DFT results

DFT-r2SCAN run on intermetallic MgIrCuGa (F-43m, #216) finished: bare intraband plasma frequency ħω_p = 7.13 eV, position of the lowest plasmon resonance = 17.95 eV, −ε_1/ε_2 at 633 nm = 0.95, solar-weighted absorptance of an optically thick sample = 30 %, visible transmittance T_vis at a film thickness of 10 nm = 43 %, average imaginary part of the interband relative permittivity (800–2500 nm) = 29
DFT-r2SCAN run on intermetallic Ca3Zn3In (C2/m, #12) finished: bare intraband plasma frequency ħω_p = 3.52 eV, minimum Drude plasma frequency over polarization directions = 2.79 eV, position of the lowest plasmon resonance = 10.83 eV, −ε_1/ε_2 at 633 nm = 0.95, solar-weighted absorptance of an optically thick sample = 32 %, visible transmittance T_vis at a film thickness of 10 nm = 39 %
DFT-r2SCAN run on yttrium magnesium gallium germanide YMgGaGe2 (P3m1, #156) finished: bare intraband plasma frequency ħω_p = 1.77 eV, minimum Drude plasma frequency over polarization directions = 1.65 eV, position of the lowest plasmon resonance = 14.75 eV, solar-weighted absorptance of an optically thick sample = 50 %, visible transmittance T_vis at a film thickness of 10 nm = 23 %, hyperbolic bandwidth = 0.00 eV
DFT-r2SCAN run on intermetallic NiCu2Zn (P4/mmm, #123) finished: bare intraband plasma frequency ħω_p = 5.95 eV, minimum Drude plasma frequency over polarization directions = 4.48 eV, position of the lowest plasmon resonance = 10.77 eV, −ε_1/ε_2 at 633 nm = 0.20, solar-weighted absorptance of an optically thick sample = 33 %, visible transmittance T_vis at a film thickness of 10 nm = 19 %
r2SCAN+rVV10 run on Ca4Bi2N (I4/mmm) finished: bare intraband plasma frequency ħω_p = 2.49 eV, minimum Drude plasma frequency over polarization directions = 2.19 eV, position of the lowest plasmon resonance = 1.58 eV, energy width of the transparent range above the plasmon = 0.00 eV, solar-weighted absorptance of an optically thick sample = 68 %, visible transmittance T_vis at a film thickness of 10 nm = 88 %
DFT-r2SCAN run on vanadium platinum carbide V2PtC (R-3m, #166) finished: bare intraband plasma frequency ħω_p = 5.51 eV, minimum Drude plasma frequency over polarization directions = 3.23 eV, position of the lowest plasmon resonance = 11.54 eV, −ε_1/ε_2 at 633 nm = 0.26, solar-weighted absorptance of an optically thick sample = 36 %, visible transmittance T_vis at a film thickness of 10 nm = 20 %
DFT-r2SCAN run on intermetallic Hf2TaBi (P4/mmm, #123) finished: bare intraband plasma frequency ħω_p = 4.43 eV, minimum Drude plasma frequency over polarization directions = 3.94 eV, position of the lowest plasmon resonance = 12.87 eV, solar-weighted absorptance of an optically thick sample = 45 %, visible transmittance T_vis at a film thickness of 10 nm = 24 %, hyperbolic bandwidth = 0.00 eV
DFT-r2SCAN run on intermetallic TiV2Sn (P42/mmc, #131) finished: bare intraband plasma frequency ħω_p = 1.79 eV, position of the lowest plasmon resonance = 17.25 eV, solar-weighted absorptance of an optically thick sample = 44 %, visible transmittance T_vis at a film thickness of 10 nm = 20 %, average imaginary part of the interband relative permittivity (800–2500 nm) = 36